Formula & Symmetry & Case & Functional & Remark & Result \\
\hline
ilmenite nickel titanate & - & neutral Ti vacancy (V_{Ti}), simulation box of 40 atoms & GGA-PBEsol & not the ground state & net spin magnetic moment per cell 12 μ_B; highest spin magnetic moment among all atomic sites 1.471 μ_B \\
rhombohedral ordered MgGe0.5Si0.5O3 & R3, #146 & neutral Mg antisite on the Ge site (Mg_{Ge}), simulation box of 40 atoms & optB88-vdW & - & net spin magnetic moment per cell 1.999 μ_B; highest spin magnetic moment among all atomic sites 0.160 μ_B \\
C & - & N substituting for C in a sheet, under +1.5% of biaxial strain in its plane, 5.56% N & GGA-PBEsol & doubtful: the moment doesn't fit the electron count, so bands are partly filled on this k-mesh & net spin magnetic moment per cell 0.556 μ_B; highest spin magnetic moment among all atomic sites 0.077 μ_B \\
hexagonal Mo3RbTe3 & P63/m, #176 & Ba substitutional on Rb (Ba_{Rb}), 1 of 4 replaced & HSE & doubtful & net spin magnetic moment per cell 2.999 μ_B \\
orthorhombic ordered Sn0.5Ge0.25Si0.25O2 & Cmm2, #35 & neutral Sn vacancy (V_{Sn}) (site 1 of 2), simulation box of 24 atoms & GGA-PBE & - & net spin magnetic moment per cell 3.969 μ_B; highest spin magnetic moment among all atomic sites 0.446 μ_B \\
rhombohedral ordered MgSn0.5Si0.5O3 & R3, #146 & Al substitutional on Si (Al_{Si}), 1 of 7 replaced & r²SCAN & - & net spin magnetic moment per cell 1 μ_B; highest spin magnetic moment among all atomic sites 0.051 μ_B \\
V2CoNiSi2 & P-4m2 & Ta substituting for V, 1 in 8 & GGA-PBE & - & net spin magnetic moment per cell 3.099 μ_B; highest spin magnetic moment among all atomic sites 0.530 μ_B \\
rhombohedral NiMgO2 & R-3m, #166 & neutral Ni vacancy (V_{Ni}), simulation box of 28 atoms & PBE+U & - & net spin magnetic moment per cell 10 μ_B; highest spin magnetic moment among all atomic sites 1.630 μ_B \\
trigonal ordered CuGa0.5Al0.5O2 & P-3m1, #164 & Hg substitutional on Al (Hg_{Al}), 1 of 4 replaced & GGA-PBEsol & - & net spin magnetic moment per cell 1.003 μ_B; highest spin magnetic moment among all atomic sites 0.119 μ_B \\
cristobalite-type BPO4 & I-4 & neutral B vacancy, 30-atom cell & vdW-DF-cx & - & net spin magnetic moment per cell 3 μ_B; highest spin magnetic moment among all atomic sites 0.591 μ_B \\
rhombohedral NaNCO & R3m, #160 & neutral N vacancy (V_{N}), simulation box of 52 atoms & AM05 & - & net spin magnetic moment per cell 0.999 μ_B; highest spin magnetic moment among all atomic sites 0.311 μ_B \\
monoclinic GeO2 (germanium dioxide) & C2/m, #12 & vanadium substitutional on Ge (5-fold site), 1 of 12 replaced & RPBE & - & net spin magnetic moment per cell 0.994 μ_B; highest spin magnetic moment among all atomic sites 0.928 μ_B \\